| crystal | space group | case | functional | remark | result |
|---|---|---|---|---|---|
| ordered Cd0.5Mg0.5S | #160 | - | DFT-PBEsol | without LO-TO splitting | top zone-centre optical mode 368 cm^-1 |
| Nb2Ti2CN2 | Imm2 | - | vdW-DF2 | - | atomic volume 12.4 Å³ per atom |
| barium strontium lead sulfide (BaSr2Pb3S6) | #12 | - | DFT (r2SCAN) | - | direction-averaged hole mass mh (harmonic mean) 0.409 m₀ |
| intermetallic Ti2Ru4RhAl3 | #99 | - | DFT-PBEsol | - | atomic volume 13.6 Å³ per atom |
| intermetallic Mg4ZnGa | #97 | - | PET-OMat-S (machine-learned potential) | - | elastic stiffness coefficient c44 21.16 GPa; Voigt-Reuss-Hill Poisson ratio ν_VRH 0.360 |
| MgZrCuAg | F-43m | - | DFT (r2SCAN) | - | room-temperature resistivity 19.5 μΩ-cm |
| MoAsP | #12 | - | WC | - | formation energy from the elements -0.37 eV/atom |
| calcium magnesium germanide (CaMgGe) | #129 | - | DFT-PBEsol | - | shear modulus (VRH average) 35.00 GPa; polycrystalline Young's modulus (Hill) 84.58 GPa; elastic stiffness coefficient c11 99.09 GPa; elastic stiffness coefficient c12 16.40 GPa; elastic stiffness coefficient c13 28.86 GPa; elastic stiffness coefficient c33 88.60 GPa |
| SrPbTeO6 | P312 | - | PET-OMAD-S (machine-learned potential) | - | shear modulus (VRH average) 37.39 GPa; polycrystalline Young's modulus (Hill) 97.28 GPa; elastic stiffness coefficient c11 176.8 GPa; elastic stiffness coefficient c12 91.76 GPa; elastic stiffness coefficient c13 46.25 GPa; elastic stiffness coefficient c33 84.94 GPa |
| LaScNi2Ga2 | P-3m1 | - | HISS+SOC | - | atomic volume 18.3 Å³ per atom |
| α-GeTe | R3m | +1% uniaxial strain along [1-100] | WC | - | strain-induced change in total energy 0.611 meV/atom; uniaxial stress (tension positive) 0.736 GPa |
| intermetallic V3Cr | #225 | on the lattice of V3Mo | DFT-PBEsol | - | theoretical VBM–CBM gap 0.00 eV |
| intermetallic NbW3 | #123 | - | PET-MAD-S 1.6 (machine-learned potential) | - | atomic volume 16.4 Å³ per atom |
| intermetallic Mo2Ru3Ni | #187 | - | DFT-PBEsol | - | speed of sound (shear waves, polycrystal) 3.232 km/s; Debye temperature from elastic wave velocities 451.2 K |
| intermetallic HfPdCuIn | #216 | - | HSE03 | - | bulk elastic modulus 140 GPa |
| barium magnesium phosphide (BaMg5P4) | #164 | +2.25% uniaxial strain along [1-100] | DFT-PBEsol | - | minimum optical phonon frequency ω_min at the Γ point (imaginary modes negative) 72.12 cm^-1; average high-frequency dielectric constant 9.195; zero-frequency electronic refractive index (directional average) 3.032 |
| ordered Sb2Te2.75S0.25 | #6 | - | rVV10 | - | atomic volume 34.5 Å³ per atom |
| Zn2PSe4 | #121 | - | SevenNet-l3i5 (machine-learned potential) | - | formation energy from the elements -0.34 eV/atom |
| intermetallic Y3Co2Ga | #123 | -2.25% biaxial strain in the (001) plane, other dimensions held | DFT (LDA) | doubtful | net spin moment 0.11 μ_B/atom |
| NbO2F | #9 | - | HSE06+D3(BJ) | - | highest Gamma-point phonon wavenumber of the calculated cell 1038 cm^-1 |
| intermetallic WRu4Al3 | #139 | - | DFT (r2SCAN) | - | cell parameter a 4.263 Å; lattice constant c 12.03 Å; ρ 10.16 g/cc; mean NN distance 2.594 Å; smallest first-neighbour distance of tungsten 2.613 Å; maximum first-shell W–neighbour separation r_max 2.613 Å |
| cesium rubidium palladium telluride (Cs3RbPd2Te4) | #5 | - | hybrid DFT (HSE06) | - | theoretical VBM–CBM gap 1.27 eV |
| strontium silver selenide (SrAg2Se2) | #164 | - | BLYP | - | minimum optical phonon frequency ω_min at the Γ point (imaginary modes negative) 49.84 cm^-1 |
| Cu3TaS3Te | #160 | - | DFT (r2SCAN) | - | atomic volume 22.0 Å³ per atom |